First-principles data

When orthorhombic NiIBr (space group Pnma) is calculated with r²SCAN+rVV10, the magnetization M is 0.00 Bohr magnetons per atom.
When Mn3Al (space group Pm-3n) is calculated with PBE, the magnetization M is 0.00 Bohr magnetons per atom.